Calculated properties

## gaseous AgMe, name: methylsilver
ωB97X-D3(BJ) results
zero-point energy: 0.951 eV
lowest harmonic wavenumber: 484 cm-1
highest harmonic wavenumber: 3173 cm-1

## gaseous Ru(CO)3(CNMe)⁻, doublet, anion of: tricarbonyl(methyl isocyanide)ruthenium
ωB97X-D3(BJ) results
zero-point energy: 1.932 eV

## gaseous CuF(vtms)⁻, doublet, anion of: fluoro(vinyltrimethylsilane)copper
ωB97X-D3(BJ) results
zero-point energy: 4.186 eV

## gaseous Zn(NHMe)⁻, singlet, anion of: (methylamido)zinc
ωB97X-D3(BJ) results
zero-point energy: 1.379 eV
lowest harmonic wavenumber: 31 cm-1
highest harmonic wavenumber: 3526 cm-1

## gaseous InMe2(dmae), name: (2-dimethylaminoethoxo)dimethylindium
ωB97X-D3(BJ) results
zero-point energy: 5.905 eV

## gaseous PhCOOH, name: benzoic acid
ωB97X-D3(BJ) results
zero-point energy: 3.183 eV

## gaseous HfEtCl2⁻, singlet, anion of: dichloro(ethyl)hafnium
ωB97X-D3(BJ) results
zero-point energy: 1.752 eV

## gaseous NbFCl2⁺, doublet, cation of: dichlorofluoroniobium
ωB97X-D3(BJ) results
zero-point energy: 0.132 eV